Computed values

DFT (PBEsol) run on La6Ag5Al (Cmmm) finished: volume = 26.5 Å³/atom
vdW-DF-C09 run on Mn3AuN (Pm-3m), As substitutional on N, substituted fraction x = 1/8 (remark: not the ground state) finished: density of states within about 0.4 eV of the Fermi level = 0.591 states/eV per atom, spin polarisation near the Fermi level = -15.74 %, net spin moment of the cell = 79.63 μB, largest spin moment on one atom = 3.369 μB
r2SCAN meta-GGA run on Ti5Cr (Cmmm), (100)-oriented surface, 4.5 Å thick finished: density of states within about 0.2 eV of the Fermi level = 1.635 states/eV per atom
DFT (PBEsol) run on Fe2Co2PtNi (P-3m1) finished: net moment = 1.61 μB/atom
DFT-LDA run on Sc6InS4 (P2_1/m), neutral Sc vacancy (3-fold site), supercell size: 44 atoms, reference: pure elements (remark: doubtful: it includes the strain energy of another functional's geometry) finished: defect formation energy = 2.32 eV
DFT (PBEsol) run on Ruddlesden–Popper Sr3Ti2O7 (I4/mmm), Pb substituting for Ti, 1 in 4 finished: lattice constant a = 3.937 Å, lattice constant c = 20.74 Å, mean distance from the doped site to its 6 nearest neighbours = 2.136 Å, change in volume per atom = 4.862 %
HSE06 hybrid DFT run on Ba5Mg4Ga, (110) slab, ~9 Å thick ({110} of the parent cubic lattice), outermost Ga replaced by Al finished: density of states within about 0.2 eV of the Fermi level = 0.844 states/eV per atom
DFT-LDA run on Mg2Rh2Si (P4/mbm), (100)-oriented surface, 6.1 Å thick (remark: doubtful: it includes the strain energy of another functional's geometry) finished: surface energy = 2.07 J/m2
r2SCAN meta-GGA run on HfPd6Zn5 (Cmmm) finished: density of states within about 0.4 eV of the Fermi level = 0.312 states/eV per atom
r2SCAN meta-GGA run on BaZrO3 (I4/mcm), Si substituting for O (4-fold site), 1 in 24 finished: net spin moment of the cell = 2 μB, largest spin moment on one atom = 0.743 μB
r2SCAN+SOC run on CsF2 (I4/mmm) finished: density of states within about 0.2 eV of the Fermi level = 0.569 states/eV per atom, mean Fermi velocity = 4.097 10⁵ m/s
HSE03 run on OsSbTe (P2_1/c), (001)-oriented surface, 9.2 Å thick (remark: doubtful: it includes the strain energy of another functional's geometry) finished: surface energy = 1.18 J/m2